First-principles data

PBEsol gives randomly distributed P_Si substitutional defects in MoSi2 (molybdenum disilicide) (space group I4/mmm) (c = 5.8/100 per lattice site, or 9% relative to Si sites only) a minimum interatomic distance r_min for P-P pairs of 2.64 Å, a d_min(P–Mo) of 2.52 Å, a d_min(P–Si) of 2.57 Å, a minimum interatomic distance r_min for Mo-Mo pairs of 3.10 Å, a d_min(Mo–Si) of 2.56 Å and a minimum interatomic distance r_min for Si-Si pairs of 2.56 Å.
r²SCAN ΔSCF gives P on the O site (PO) in monoclinic gallium oxide (charge -1, on the O site with 3 Ga at 1.84 to 1.94 Å, atom: O with 4 Ga at 1.89 to 2.13 Å, 2.8 Å from the defect) (remark: such values missed their lab check) an O 1s binding energy shift with respect to the corresponding site in the pristine bulk of -0.89 eV, an O 1s binding energy minus its site-averaged value in the defect-free lattice of -0.79 eV, an initial-state O 1s binding-energy shift with respect to the corresponding site in the pristine crystal of -0.77 eV and a core-hole screening component of the oxygen 1s XPS chemical shift vs. the same crystallographic site in the defect-free crystal of -0.12 eV.
HSE06-D3(BJ)//r²SCAN+rVV10 predicts that the reaction O-Hf(NEtMe)3* + H2Se → O-Hf(NEtMe)2(SeH)* + HNEtMe (co-reactant's ligand exchange; following O-H* + Hf(NEtMe)4 → O-Hf(NEtMe)3* + HNEtMe; the grafted Hf is bonded to one O and one OH of the surface) on hydroxylated α-cristobalite SiO2(101) with 4.9 single silanols per nm² (in-plane supercell area 1.63 nm²) (remark: not checked against measurements) has a pre-reaction adsorption energy, negative when bound of -0.52 eV and a ΔE_rxn from the separated reactants to the separated products, at the most favourable site found of -0.69 eV.
optB88-vdW//rev-vdW-DF2 gives dissociation of surface-bound cyclo[CH2CH2CH2CH2CH2CH] into cyclo[CH2CH2CH2CH2CHCH]* and H* on RuAl(100) terminated by Al (remark: the same calculation in rev-vdW-DF2 missed its lab check) a forward barrier Ea,fwd, referenced to the adsorbed reactant of 1.15 eV.
r2SCAN gives Ta diffusion by exchange with a vacancy in HfN (hafnium nitride) (space group Fm-3m) (substituting for Hf, as a complex with a vacant Hf site) a Bader charge of Ta in the lowest-energy configuration of 1.74 e, a magnetic moment of the tantalum atom in the minimum-energy configuration of 0.0 μB, a defect-induced volume change upon relaxation, lowest-energy state of -4.8 Å3 and a nearest tantalum-nitrogen separation in the lowest-energy state of 2.23 Å.
PBE0-D3(BJ) predicts that gaseous Si(nBu)(OMe)3 has a dipole moment of the molecule, μ of 1.15 D, a HOMO level of -7.78 eV, a theoretical E_gap (HOMO-LUMO) of 7.58 eV, an E_ZPE of 660.0 kJ mol⁻¹, a molar entropy under standard conditions of pressure, 298 K of 543 J/(mol K) and a harmonic wavenumber of the most intense infrared absorption of 1147 1/cm.
PBEsol (partly with r²SCAN force constants) + T-matrix and Boltzmann transport gives an O interstitial (O_i) in wurtzite gallium nitride (space group P63mc) (neutral defect, directionally averaged) (remark: the same calculation in r2SCAN missed its lab check; rough, as an atom is too loosely held to be harmonic) a lattice thermal conductivity (LTC) with 1 × 10^17 defects/cm^3 at T = 300 K of 224 W/(m·K), a κph (T = 300 K, n_def = 1 × 10¹⁸ cm⁻³) of 217 W/(m·K), a κ_lat(300 K) at a defect concentration of 1×10¹⁹ cm⁻³ of 180 W/(m·K), a lattice thermal conductivity κL (300 K, 1e20 defects/cm³) of 93.8 W/(m·K) and a lattice thermal conductivity κL (300 K, 1e21 defects/cm³) of 29.8 W/(m·K).
HSE06 predicts that Ti on Ge's site in diamond-cubic Ge (space group Fd-3m) (in its lowest form at each charge) has a relaxation volume of the defect with charge 0 of 7.3 Å3, a strain derivative of the formation energy in charge state 0 under tensile biaxial strain in the (001) plane of -43 meV/% and a ∂E_form/∂ε for [110] uniaxial loading with free lateral relaxation, tensile strain positive, charge 0 of -21 meV/%.
rev-vdW-DF2 predicts that an adatom of Mo on free-standing monolayer 2H-MoS2 (remark: the same atoms are lower as another defect; such values missed their lab check) has an ε(+/0) − Ev of 0.81 eV, an Ec − ε(+/0) of 0.91 eV, a vacuum-aligned ε(+1/0) of -5.35 eV, an ε(0/-) − Ev of 1.68 eV, an Ec − ε(0/-) of 0.05 eV and a vacuum-aligned ε(0/-1) of -4.48 eV.
r2SCAN predicts that an H atom (neighbours In at 1.95 Å (which has 5 O); nearest O at 2.05 and 2.26 Å) with the most spin in its sphere at interstitial H (charge 0; as H on metal; nearest metals In at 1.9 Å, Ga at 2.3 Å, In at 2.5 Å, Ga at 2.9 Å and In at 3.1 Å) in non-crystalline In-Ga oxide of metal composition In:Ga = 1:1 (remark: a learned potential made the glass; the structure isn't a minimum in HSE06; this form is never the stable one in HSE06) has a site-projected s spin magnetisation (PAW sphere) of 0.246 electrons.
ωB97M-V//ωB97X-D3(BJ) gives the gas-phase silylation Ru(EtCp)(dmpd) + SiH4 → Ru(EtCp)(SiH3) + Hdmpd (Hdmpd: 2,4-dimethyl-1,3-pentadiene, dmpd: 2,4-dimethylpentadienyl) (remark: not checked against measurements) an enthalpy change of the reaction at 298 K of 215.0 kJ mol⁻¹, a Gibbs free energy of reaction at 100 °C and 1 bar of 182.6 kJ mol⁻¹, a Gibbs free energy of reaction at 200 °C and 1 bar of 174.1 kJ mol⁻¹, a Gibbs free energy of reaction at 300 °C and 1 bar of 165.6 kJ mol⁻¹ and a Gibbs free energy of reaction at 400 °C and 1 bar of 157.2 kJ mol⁻¹.
ωB97M-V//ωB97X-D3(BJ) gives the gas-phase dissociative ionization e⁻ + GeMe3(OPh) → GeMe2(OPh) + CH3⁺ + 2 e⁻ (remark: not checked against measurements) a thermochemical reaction threshold ΔE(0 K) of 13.15 eV.
r²SCAN+rVV10 predicts that HfCl4 adsorbed on bare Ru(10-10) (0.92 nm² cell) (remark: r2SCAN+rVV10's magnetism here may be an artefact) has a supercell dipole moment change due to adsorption, positive when the positive end points to the vacuum of -0.01 e Å, a ΔWF upon adsorption of 0.03 eV, a zero-point energy correction to the adsorption energy of 0.02 eV and an adsorption entropy ΔS_ads at 250 °C and 1 bar, harmonic approximation of -185 J/(mol K).
r2SCAN predicts that an O atom (neighbours Ga at 1.81 Å (which has 4 O), Ga at 1.90 Å (3 O), Ga at 2.04 Å (5 O); 2.89 Å from the defect) at an O vacancy (charge 0; the missing O was bonded to 1 In and 2 Ga; nearest metals Ga at 1.3 Å, Ga at 1.6 Å, In at 2.2 Å, In at 3.4 Å and Ga at 3.4 Å) in amorphous indium gallium zinc oxide with an atomic ratio of In:Ga:Zn = 1:4:1 (remark: not checked against measurements; a learned potential made the glass; with the core hole its sign may differ) has an initial-state ΔBE(O 1s) vs. the O mean in the defect-free film of 0.06 eV and a defect-induced initial-state shift in the O 1s binding energy of the same atom of -0.36 eV.
rev-vdW-DF2 gives subsurface interstitial Cl under the Rh(100) surface (1.7 Cl atoms/nm², most stable site 2.15 to 4.3 Å deep) (remark: a host atom moved far off its site) a Cl z-coordinate relative to the top atoms of the clean slab (positive towards vacuum) of -2.57 Å, a r(Cl–nearest Rh) of 2.18 Å and a partial charge on Cl from Bader analysis of -0.33 e.
RPBE gives a N interstitial (N_i) in face-centered cubic iridium (lowest-energy structure on the migration pathway) (remark: the same calculation in PBEsol missed its lab check) a one third of the trace of the isotropic elastic dipole tensor, Tr(P)/3 (positive if the defect expands the lattice) of 22.5 eV.
r²SCAN ΔSCF on r²SCAN+rVV10 geometries gives a Ta atom (bonded to 5 Cl, and to 2 Mo of the surface) of intact adsorbed TaCl5 on clean (110) surface of molybdenum (coverage = 0.89/nm2) (remark: not checked against measurements; at best metastable, as a reacted form is lower; less sure for a transition metal in a compound) a Ta 4f7/2 binding energy shift relative to Ta bonded to 5 Cl in gas-phase TaCl5, with the work function of the adsorbate-free surface added of -5.55 eV, a tantalum 4f7/2 chemical shift (initial-state part, relative to tantalum bonded to 5 Cl in TaCl5 vapour, after adding the work function of the surface without adsorbates) of -2.14 eV and a Ta 4f7/2 binding-energy shift due to final-state effects, relative to tantalum bonded to 5 chlorine atoms in gaseous TaCl5, after adding the work function of the surface without adsorbates of -3.41 eV.
r²SCAN+rVV10 predicts that wurtzite GaN with 8.33% Gd on the cation sublattice (film orientation (0001), biaxial strain 0%, one Ga44Gd4N48 SQS, switching path: uniform, via layered hexagonal) (remark: this method missed its lab check; real films switch at far lower fields) has an intrinsic Ec from the steepest slope of the path (forward) of 41.7 MV/cm and a theoretical intrinsic coercivity from the steepest slope of the polarization-reversal path, backward of 41.7 MV/cm.
r²SCAN-D4/SMD//B3LYP-D4 predicts that the aqueous cleavage of the Si-O bond of Si(OH)F2-OH by OH⁻ (3 further explicit waters, etchant at 1 mol/L, associative path) (remark: this method missed its lab check) has a free energy of the pre-reaction complex with respect to the isolated reactants at 25 °C of -40.1 kJ mol⁻¹, a Gibbs energy of activation for TS1 measured from the separated reactants (Si-O formation and H transfer, 25 °C) of 10.3 kJ mol⁻¹, a G(adduct intermediate) − G(separated reactants) at 25 °C of -52.2 kJ mol⁻¹, a Gibbs free energy ΔG at 25 °C of the second transition state, involving cleavage of the Si–O bond and 2 hydrogen transfers, referenced to infinitely separated reactants of 10.0 kJ mol⁻¹ and a Gibbs free energy of the product complex relative to the separated reactants at 25 °C of -52.3 kJ mol⁻¹.
transition-state theory on rev-vdW-DF2//r²SCAN+rVV10 predicts that HfCl4 adsorbed on a full inhibitor layer of butanethiol (bound by BuSH → C4H9S* + ½ H2; 5.6 per nm²) on clean TiN(100) (surface cell area 1.78 nm², p = 10 Pa) (remark: not checked against measurements; the reference layer relaxed to a lower form; with estimated vibrations) has a log10 of the fractional coverage of physisorbed or chemisorbed intact molecules in equilibrium with the gas at 250 °C, not counting reactions of -10.7.
r²SCAN+rVV10 predicts that a free-standing (001) film of 6 cation layers cut from monoclinic (P21/c) ZrO2 (with 2 × (O replaced by 2 F) on each face per 27 Å² cell) (remark: not checked against measurements) has an average cation–F bond length for surface F coordinated to 1 cation of 1.89 Å, a mean q_Bader of surface F bound to 1 cation of -0.65 e, a ⟨M–F⟩ bond length of 2-coordinated surface F atoms of 2.10 Å, an average Bader charge of 2-fold coordinated surface F of -0.75 e, a ⟨M–O⟩ bond length of 3-coordinated surface O atoms of 2.11 Å and an average Bader charge of 3-fold coordinated surface O of -1.31 e.
harmonic transition-state theory on RPBE//rev-vdW-DF2 gives the reaction Ta(CH3)3Cl2* → Ta(CH3)3Cl* + Cl* on N-terminated ε-TaN(10-11) (remark: it probably has a faster way to split) a log10 kf(200 °C) in s⁻¹ of 10.8, a log10 kf(300 °C) in s⁻¹ of 11.2, a log10 kf(400 °C) in s⁻¹ of 11.4, a log10 of the reverse rate constant in s⁻¹ at 300 °C, per site at unit coverages of -2.5 and a log₁₀ of the surface reaction probability per collision from the gas phase at 300 °C of 0.0.
RPBE//rev-vdW-DF2 gives Cu(P(CH3)3)Cp adsorbed on Cu(111) (remark: the same calculation in rev-vdW-DF2 missed its lab check) a formation energy (against Cu(P(CH3)3)Cp(g)) of 0.31 eV and a formation energy referenced to solid Cu and gas-phase CH4, PH3 and H2 of 8.90 eV.
r2SCAN predicts that an O atom (of a hydroxyl; neighbours Zn at 1.98 Å (which has 4 O), Zn at 2.12 Å (4 O), In at 2.57 Å (6 O); H at 0.973 Å; 0.97 Å from the defect) at interstitial H (charge -1; as a hydroxyl; nearest metals Zn at 2.5 Å, Zn at 2.5 Å, Zn at 2.7 Å, In at 2.9 Å and Zn at 3.1 Å) in amorphous In-Zn oxide (In:Zn = 1:2) (remark: not checked against measurements; a learned potential made the glass; it may ionize in a larger cell; metals trap two of the electrons, and in HSE06 such forms are almost never as stable as charge +1; includes a lasting rearrangement of the glass; without the cell's charged background, about 0.2 eV higher per unit of positive charge; with the core hole its sign may differ) has an initial-state ΔBE(O 1s) vs. the O mean in the defect-free film of 0.99 eV and a defect-induced initial-state shift in the O 1s binding energy of the same atom of 1.00 eV.